Computed values

When the gas-phase oxygen transfer Ru(CH3)Cp(CO) + N2O → RuO(CH3)Cp(CO) + N2 is calculated with PW6B95-D3(BJ)//ωB97X-D3(BJ) (remark: the same calculation in ωB97M-V missed its lab check on transition metals' reaction enthalpies), the ΔH_rxn at 298 K is -137.1 kJ mol⁻¹.